{"compound": "rhombohedral CdHfO₃", "space_group": "R32", "method": "DFT (PBE)", "cell volume per atom [Å³ per atom]": 14}
{"compound": "(0 1 0)-oriented monoclinic ordered InAs₀.₅Sb₀.₅ surface", "space_group": "Cm", "system": "film thickness 8.5 Å", "method": "DFT (PBE)", "workfunction [eV]": 4.3}
{"compound": "InGaAl2N4", "space_group": "P-42m", "system": "neutral In vacancy, 64-atom cell", "method": "r2SCAN+rVV10", "net μ_spin per cell [Bohr magnetons]": 3, "max. atomic spin moment ms [Bohr magnetons]": 0.504}
{"compound": "monoclinic BiSbS₃", "space_group": "Cm", "system": "freestanding sheet, number of layers: 2", "method": "PBE+D3(BJ)", "cleaving energy [J m-2]": 0.3}
{"compound": "Al3AsSb2", "space_group": "Imm2", "system": "(010) surface, 19.1 Å film", "method": "PBE+D3", "remark": "doubtful: it includes the strain energy of another functional's geometry", "γ_surf [J m-2]": 0.7}
{"compound": "(1 0 0)-oriented orthorhombic ordered Hf₀.₅Zr₀.₅O₂ surface", "space_group": "Pmmn", "system": "film thickness 7.1 Å", "method": "DFT (PBE)", "electron affinity χ [eV]": 2.2}
{"compound": "hexagonal NbMoS₄", "space_group": "P6̄m2", "system": "Nb(Mo)⁰ defect, 24-atom supercell, referenced to the pure elements", "method": "PBE+D3(BJ)", "formation energy E_f [eV]": -0.6}
{"compound": "monoclinic ordered Cd₀.₂₅Hg₀.₅Zn₀.₂₅S", "space_group": "Cm", "method": "DFT (PBE)", "computed band gap Eg [eV]": 0.3}
{"compound": "rhombohedral PbSi₄C₅", "space_group": "R3m", "system": "B(C) defect (site 3 of 5), on 1 of 15 sublattice sites", "method": "revTPSS", "remark": "doubtful", "net μ_spin per cell [Bohr magnetons]": 0.026, "max. atomic spin moment ms [Bohr magnetons]": 0.005}
{"compound": "monoclinic ordered Au₂As₂.₅P₀.₅", "space_group": "Cm", "method": "r2SCAN meta-GGA", "ΔHf [eV per atom]": 0.0}
{"compound": "Al2PAs", "space_group": "R3m", "system": "Zn substituting for Al (next to 4 As), 1 in 16", "method": "DFT (PBE)", "remark": "doubtful: the moment doesn't fit the electron count, so bands are partly filled on this k-mesh", "net μ_spin per cell [Bohr magnetons]": 0.555, "max. atomic spin moment ms [Bohr magnetons]": 0.057}
{"compound": "ZrS2", "space_group": "P-3m1", "system": "sheet, 1 layer", "method": "PBE+D3(BJ)", "mean NN distance [Å]": 2.562, "vertical distance between the top and bottom atoms [Å]": 2.920, "cell parameter a [Å]": 3.647}